Calculated properties

the francium lithium iodide FrLiI$_{2}$ (space group P4/nmm, tetragonal) was studied in r2SCAN+rVV10 shifted to the HSE06 gap, where its photon energy hν at the 1 per micron onset of direct absorption equals 4.82 eV, its calculated absorption onset energy minus bandgap equals 0.41 eV, its photon energy hν at the 10 per micron onset of direct absorption equals 5.54 eV, its 589 nm absorption coefficient due to k-conserving transitions equals 0.00 per μm and its ideal solar cell efficiency η (thickness L = 0.5 μm, direct absorption) equals 0.0 %.

Within r2SCAN+rVV10 shifted to the HSE06 gap, Cs3ICl2 (space group P-3m1) is found to have a photon energy hν at the 1 per micron onset of direct absorption of 5.10 eV, a calculated absorption onset energy minus bandgap of 0.11 eV, a photon energy hν at the 10 per micron onset of direct absorption of 5.81 eV, a 589 nm absorption coefficient due to k-conserving transitions of 0.00 per μm and an ideal solar cell efficiency η (thickness L = 0.5 μm, direct absorption) of 0.0 %.

Within r2SCAN shifted to the HSE06 gap, α-KB$_{3}$H$_{8}$ is found to have a photon energy hν at the 1 per micron onset of direct absorption of 7.64 eV, a calculated absorption onset energy minus bandgap of 0.28 eV, a photon energy hν at the 10 per micron onset of direct absorption of 7.74 eV, a 589 nm absorption coefficient due to k-conserving transitions of 0.00 per μm and an ideal solar cell efficiency η (thickness L = 0.5 μm, direct absorption) of 0.0 %.

Within r2SCAN+rVV10 shifted to the HSE06 gap, C12H14AgN7O3 (space group C2/c) is found to have a photon energy hν at the 1 per micron onset of direct absorption of 3.29 eV, a calculated absorption onset energy minus bandgap of 0.10 eV, a photon energy hν at the 10 per micron onset of direct absorption of 3.84 eV, a 589 nm absorption coefficient due to k-conserving transitions of 0.00 per μm and an ideal solar cell efficiency η (thickness L = 0.5 μm, direct absorption) of 2.3 %.

EuSi(PO4)2 (space group C2/m) was studied in r2SCAN shifted to the HSE06 gap, where its photon energy hν at the 1 per micron onset of direct absorption equals 4.59 eV, its calculated absorption onset energy minus bandgap equals 0.80 eV, its photon energy hν at the 10 per micron onset of direct absorption equals 4.88 eV, its 589 nm absorption coefficient due to k-conserving transitions equals 0.00 per μm and its ideal solar cell efficiency η (thickness L = 0.5 μm, direct absorption) equals 0.0 %.

C$_{6}$H$_{10}$O$_{5}$ (space group P2$_{1}$, monoclinic) was studied in r2SCAN+rVV10 shifted to the HSE06 gap, where its photon energy hν at the 1 per micron onset of direct absorption equals 6.51 eV, its calculated absorption onset energy minus bandgap equals 0.09 eV, its photon energy hν at the 10 per micron onset of direct absorption equals 7.69 eV, its 589 nm absorption coefficient due to k-conserving transitions equals 0.00 per μm and its ideal solar cell efficiency η (thickness L = 0.5 μm, direct absorption) equals 0.0 %.

Within r2SCAN+rVV10 shifted to the HSE06 gap, Fr4ICl3 (space group Cmmm) is found to have a photon energy hν at the 1 per micron onset of direct absorption of 4.95 eV, a calculated absorption onset energy minus bandgap of 0.18 eV, a photon energy hν at the 10 per micron onset of direct absorption of 5.82 eV, a 589 nm absorption coefficient due to k-conserving transitions of 0.00 per μm and an ideal solar cell efficiency η (thickness L = 0.5 μm, direct absorption) of 0.0 %.

FeCH$_{3}$PO$_{3}$·H$_{2}$O (space group P2$_{1}$, monoclinic) was studied in r2SCAN+rVV10 shifted to the HSE06 gap, where its photon energy hν at the 1 per micron onset of direct absorption equals 4.13 eV, its calculated absorption onset energy minus bandgap equals 0.02 eV, its photon energy hν at the 10 per micron onset of direct absorption equals 8.18 eV, its 589 nm absorption coefficient due to k-conserving transitions equals 0.00 per μm and its ideal solar cell efficiency η (thickness L = 0.5 μm, direct absorption) equals 0.0 %.

Within r2SCAN+U shifted to the HSE06 gap, Na$_{2}$Co(CO$_{3}$)(SO$_{4}$) (space group P2$_{1}$, monoclinic) is found to have a photon energy hν at the 1 per micron onset of direct absorption of 5.12 eV, a calculated absorption onset energy minus bandgap of 0.57 eV, a photon energy hν at the 10 per micron onset of direct absorption of 6.05 eV, a 589 nm absorption coefficient due to k-conserving transitions of 0.00 per μm and an ideal solar cell efficiency η (thickness L = 0.5 μm, direct absorption) of 0.0 %.

Within r2SCAN shifted to the HSE06 gap+SOC, the potassium lead beryllium fluoride K$_{2}$PbBe$_{2}$F$_{8}$ (space group R$\bar{3}$m, rhombohedral) is found to have a photon energy hν at the 1 per micron onset of direct absorption of 6.53 eV, a calculated absorption onset energy minus bandgap of 0.09 eV, a photon energy hν at the 10 per micron onset of direct absorption of 6.53 eV, a 589 nm absorption coefficient due to k-conserving transitions of 0.00 per μm and an ideal solar cell efficiency η (thickness L = 0.5 μm, direct absorption) of 0.0 %.

Within r2SCAN+rVV10 shifted to the HSE06 gap, RbCaNpCl6 (space group P-31c) is found to have a photon energy hν at the 1 per micron onset of direct absorption of 5.09 eV, a calculated absorption onset energy minus bandgap of 1.26 eV, a photon energy hν at the 10 per micron onset of direct absorption of 5.23 eV, a 589 nm absorption coefficient due to k-conserving transitions of 0.00 per μm and an ideal solar cell efficiency η (thickness L = 0.5 μm, direct absorption) of 0.0 %.

C3H7N3O5 (space group C2/c) was studied in r2SCAN+rVV10 shifted to the HSE06 gap, where its photon energy hν at the 1 per micron onset of direct absorption equals 6.72 eV, its calculated absorption onset energy minus bandgap equals 0.01 eV, its photon energy hν at the 10 per micron onset of direct absorption equals 6.97 eV, its 589 nm absorption coefficient due to k-conserving transitions equals 0.00 per μm and its ideal solar cell efficiency η (thickness L = 0.5 μm, direct absorption) equals 0.0 %.

Within r2SCAN shifted to the HSE06 gap, LiThNSe (space group R$\bar{3}$m, rhombohedral) is found to have a photon energy hν at the 1 per micron onset of direct absorption of 3.65 eV, a calculated absorption onset energy minus bandgap of 0.92 eV, a photon energy hν at the 10 per micron onset of direct absorption of 4.28 eV, a 589 nm absorption coefficient due to k-conserving transitions of 0.00 per μm and an ideal solar cell efficiency η (thickness L = 0.5 μm, direct absorption) of 2.5 %.

Within r2SCAN+rVV10 shifted to the HSE06 gap, C$_{16}$H$_{20}$MnN$_{10}$O$_{4}$S$_{2}$ (space group P$\bar{1}$, triclinic) is found to have a photon energy hν at the 1 per micron onset of direct absorption of 4.43 eV, a calculated absorption onset energy minus bandgap of 1.11 eV, a photon energy hν at the 10 per micron onset of direct absorption of 4.52 eV, a 589 nm absorption coefficient due to k-conserving transitions of 0.00 per μm and an ideal solar cell efficiency η (thickness L = 0.5 μm, direct absorption) of 0.2 %.

Within r2SCAN shifted to the HSE06 gap, the rubidium calcium tin oxide Rb$_{2}$CaSnO$_{4}$ (space group I$\bar{4}$, tetragonal) is found to have a photon energy hν at the 1 per micron onset of direct absorption of 4.63 eV, a calculated absorption onset energy minus bandgap of 0.31 eV, a photon energy hν at the 10 per micron onset of direct absorption of 5.06 eV, a 589 nm absorption coefficient due to k-conserving transitions of 0.00 per μm and an ideal solar cell efficiency η (thickness L = 0.5 μm, direct absorption) of 0.0 %.

the calcium cadmium tin bromide Ca$_{2}$CdSnBr$_{8}$ (space group P2/m, monoclinic) was studied in r2SCAN+rVV10 shifted to the HSE06 gap, where its photon energy hν at the 1 per micron onset of direct absorption equals 3.93 eV, its calculated absorption onset energy minus bandgap equals 0.44 eV, its photon energy hν at the 10 per micron onset of direct absorption equals 4.02 eV, its 589 nm absorption coefficient due to k-conserving transitions equals 0.00 per μm and its ideal solar cell efficiency η (thickness L = 0.5 μm, direct absorption) equals 0.1 %.

Within r2SCAN shifted to the HSE06 gap, LiInP$_{2}$O$_{7}$ (space group P2$_{1}$, monoclinic) is found to have a photon energy hν at the 1 per micron onset of direct absorption of 6.94 eV, a calculated absorption onset energy minus bandgap of 0.73 eV, a photon energy hν at the 10 per micron onset of direct absorption of 7.62 eV, a 589 nm absorption coefficient due to k-conserving transitions of 0.00 per μm and an ideal solar cell efficiency η (thickness L = 0.5 μm, direct absorption) of 0.0 %.

Ca$_{4}$Al$_{6}$O$_{12}$(SO$_{4}$) (space group I$\bar{4}$, tetragonal) was studied in r2SCAN shifted to the HSE06 gap, where its photon energy hν at the 1 per micron onset of direct absorption equals 6.98 eV, its calculated absorption onset energy minus bandgap equals 0.75 eV, its photon energy hν at the 10 per micron onset of direct absorption equals 7.69 eV, its 589 nm absorption coefficient due to k-conserving transitions equals 0.00 per μm and its ideal solar cell efficiency η (thickness L = 0.5 μm, direct absorption) equals 0.0 %.

the potassium plutonium fluoride K$_{2}$PuF$_{6}$ (space group Immm, orthorhombic) was studied in r2SCAN shifted to the HSE06 gap, where its photon energy hν at the 1 per micron onset of direct absorption equals 4.18 eV, its calculated absorption onset energy minus bandgap equals 0.54 eV, its photon energy hν at the 10 per micron onset of direct absorption equals 6.59 eV, its 589 nm absorption coefficient due to k-conserving transitions equals 0.00 per μm and its ideal solar cell efficiency η (thickness L = 0.5 μm, direct absorption) equals 0.0 %.

Within r2SCAN shifted to the HSE06 gap, the potassium sodium vanadium oxide KNaV$_{2}$O$_{6}$ (space group C2/c, monoclinic) is found to have a photon energy hν at the 1 per micron onset of direct absorption of 4.87 eV, a calculated absorption onset energy minus bandgap of 0.01 eV, a photon energy hν at the 10 per micron onset of direct absorption of 4.95 eV, a 589 nm absorption coefficient due to k-conserving transitions of 0.00 per μm and an ideal solar cell efficiency η (thickness L = 0.5 μm, direct absorption) of 0.0 %.

Within r2SCAN+U shifted to the HSE06 gap, CeV$_{3}$(BO$_{3}$)$_{4}$ (space group R32, rhombohedral) is found to have a photon energy hν at the 1 per micron onset of direct absorption of 2.97 eV, a calculated absorption onset energy minus bandgap of 0.01 eV, a photon energy hν at the 10 per micron onset of direct absorption of 5.59 eV, a 589 nm absorption coefficient due to k-conserving transitions of 0.00 per μm and an ideal solar cell efficiency η (thickness L = 0.5 μm, direct absorption) of 2.0 %.

Within r2SCAN+rVV10 shifted to the HSE06 gap, SrPuO2I (space group P21/m) is found to have a photon energy hν at the 1 per micron onset of direct absorption of 2.92 eV, a calculated absorption onset energy minus bandgap of 0.01 eV, a photon energy hν at the 10 per micron onset of direct absorption of 3.76 eV, a 589 nm absorption coefficient due to k-conserving transitions of 0.00 per μm and an ideal solar cell efficiency η (thickness L = 0.5 μm, direct absorption) of 4.5 %.

Within r2SCAN+rVV10 shifted to the HSE06 gap, Ca$_{3}$Cu$_{2}$O$_{4}$Br$_{2}$ (space group I4/mmm, tetragonal) is found to have a photon energy hν at the 1 per micron onset of direct absorption of 3.56 eV, a calculated absorption onset energy minus bandgap of 0.84 eV, a photon energy hν at the 10 per micron onset of direct absorption of 3.56 eV, a 589 nm absorption coefficient due to k-conserving transitions of 0.00 per μm and an ideal solar cell efficiency η (thickness L = 0.5 μm, direct absorption) of 0.8 %.

Within r2SCAN shifted to the HSE06 gap, SrGe$_{2}$O$_{3}$S$_{2}$ (space group P2$_{1}$/c, monoclinic) is found to have a photon energy hν at the 1 per micron onset of direct absorption of 3.99 eV, a calculated absorption onset energy minus bandgap of 0.15 eV, a photon energy hν at the 10 per micron onset of direct absorption of 4.93 eV, a 589 nm absorption coefficient due to k-conserving transitions of 0.00 per μm and an ideal solar cell efficiency η (thickness L = 0.5 μm, direct absorption) of 0.1 %.

Within r2SCAN shifted to the HSE06 gap, potassium hexafluorobismuthate(V) (KBiF₆) (space group P4₂/mcm) is found to have a photon energy hν at the 1 per micron onset of direct absorption of 5.51 eV, a calculated absorption onset energy minus bandgap of 0.16 eV, a photon energy hν at the 10 per micron onset of direct absorption of 5.84 eV, a 589 nm absorption coefficient due to k-conserving transitions of 0.00 per μm and an ideal solar cell efficiency η (thickness L = 0.5 μm, direct absorption) of 0.0 %.

Within r2SCAN shifted to the HSE06 gap, TlSr2IO6 (space group R3) is found to have a photon energy hν at the 1 per micron onset of direct absorption of 3.84 eV, a calculated absorption onset energy minus bandgap of 0.17 eV, a photon energy hν at the 10 per micron onset of direct absorption of 3.95 eV, a 589 nm absorption coefficient due to k-conserving transitions of 0.00 per μm and an ideal solar cell efficiency η (thickness L = 0.5 μm, direct absorption) of 0.2 %.

ZnTaO$_{3}$F (space group P$\bar{1}$, triclinic) was studied in r2SCAN shifted to the HSE06 gap, where its photon energy hν at the 1 per micron onset of direct absorption equals 6.26 eV, its calculated absorption onset energy minus bandgap equals 0.25 eV, its photon energy hν at the 10 per micron onset of direct absorption equals 6.50 eV, its 589 nm absorption coefficient due to k-conserving transitions equals 0.00 per μm and its ideal solar cell efficiency η (thickness L = 0.5 μm, direct absorption) equals 0.0 %.

the cesium lithium beryllium bromide CsLiBeBr$_{4}$ (space group P2$_{1}$/m, monoclinic) was studied in r2SCAN+rVV10 shifted to the HSE06 gap, where its photon energy hν at the 1 per micron onset of direct absorption equals 6.07 eV, its calculated absorption onset energy minus bandgap equals 0.55 eV, its photon energy hν at the 10 per micron onset of direct absorption equals 6.86 eV, its 589 nm absorption coefficient due to k-conserving transitions equals 0.00 per μm and its ideal solar cell efficiency η (thickness L = 0.5 μm, direct absorption) equals 0.0 %.

Within r2SCAN+rVV10 shifted to the HSE06 gap, Sr$_{2}$SeAt$_{2}$ (space group P$\bar{3}$m1, trigonal) is found to have a photon energy hν at the 1 per micron onset of direct absorption of 3.74 eV, a calculated absorption onset energy minus bandgap of 0.33 eV, a photon energy hν at the 10 per micron onset of direct absorption of 3.98 eV, a 589 nm absorption coefficient due to k-conserving transitions of 0.00 per μm and an ideal solar cell efficiency η (thickness L = 0.5 μm, direct absorption) of 0.4 %.

Within r2SCAN shifted to the HSE06 gap, NaLiP$_{2}$O$_{6}$ (space group C2/c, monoclinic) is found to have a photon energy hν at the 1 per micron onset of direct absorption of 8.04 eV, a calculated absorption onset energy minus bandgap of 0.38 eV, a photon energy hν at the 10 per micron onset of direct absorption of 9.28 eV, a 589 nm absorption coefficient due to k-conserving transitions of 0.00 per μm and an ideal solar cell efficiency η (thickness L = 0.5 μm, direct absorption) of 0.0 %.

Within r2SCAN shifted to the HSE06 gap, agricolaite (K$_{4}$UO$_{2}$(CO$_{3}$)$_{3}$) is found to have a photon energy hν at the 1 per micron onset of direct absorption of 4.26 eV, a calculated absorption onset energy minus bandgap of 0.00 eV, a photon energy hν at the 10 per micron onset of direct absorption of 5.04 eV, a 589 nm absorption coefficient due to k-conserving transitions of 0.00 per μm and an ideal solar cell efficiency η (thickness L = 0.5 μm, direct absorption) of 0.0 %.

Rb2Pb3Cl8 (space group C2/m) was studied in r2SCAN shifted to the HSE06 gap+SOC, where its photon energy hν at the 1 per micron onset of direct absorption equals 4.14 eV, its calculated absorption onset energy minus bandgap equals 0.26 eV, its photon energy hν at the 10 per micron onset of direct absorption equals 4.36 eV, its 589 nm absorption coefficient due to k-conserving transitions equals 0.00 per μm and its ideal solar cell efficiency η (thickness L = 0.5 μm, direct absorption) equals 0.0 %.